Task: estimate the WC result for MoInZn2 in P4/mmm (remark: doubtful).
Answer: mean Fermi velocity 5.771 10⁵ m/s

Task: estimate the DFT (r2SCAN) result for Na3H2F in Immm (at 1.5 GPa).
Answer: lowest optical phonon at the zone centre (negative if imaginary) 157.0 cm⁻¹

Task: estimate the DFT (PBEsol) result for RuAl3 in Pm-3n.
Answer: density of states within about 0.2 eV of the Fermi level 0.365 states/eV per atom

Q: What does PET-OMAD-S (machine-learned potential) give for Ge7S2Se2Te3 in C2/m?
A: The volume is 22.7 Å³/atom.